DFT results

Task: estimate the DD-PBE0 on HSE06 geometries result for phosphorus replacing silicon next to vanadium replacing silicon in 4H-CSi (4H polytype, charge 0, spin 1, on the quasi-cubic site of Si and the quasi-cubic site of Si, about C1 symmetry, nucleus: Si with 4 C at 1.83 to 1.93 Å, 3.08 Å from the atom with the most spin) (remark: the isotropic part lacks core polarization).
Answer: isotropic part of the ²⁹Si hyperfine tensor -18.8 MHz and axial component b of the ²⁹Si hyperfine tensor (A∥ = a + 2b) -0.76 MHz

Task: estimate the r2SCAN on HSE06 geometries result for Pt on Si's site next to S on Si's site in diamond cubic Si (Fd-3m) (charge -1, spin 1/2, about Cs symmetry, nucleus: Si with 4 Si at 2.36 to 2.37 Å, 3.83 Å from the atom with the most spin, mean of 2 alike) (remark: this charge is never the stable one; the isotropic part lacks core polarization).
Answer: isotropic part of the ²⁹Si hyperfine tensor -42.3 MHz and axial component b of the ²⁹Si hyperfine tensor (A∥ = a + 2b) -3.61 MHz